Within RPBE, an intact Si–Si bond near the interface between SiO2 and relaxed Si0.25Ge0.75(001) (0.7 Å into the Si0.25Ge0.75 from interface 2, total charge 0, reaction: Si-Si + NH3 → Si-NH2 + H-Si) (remark: one path at one site in one model; an end point may not be fully relaxed; not checked against measurements) is found to have an apparent reaction barrier measured from the isolated neutral site and gaseous NH3 of 3.11 eV and an energy of the reaction-path end point relative to the neutral site and NH3 at infinite separation of 1.12 eV.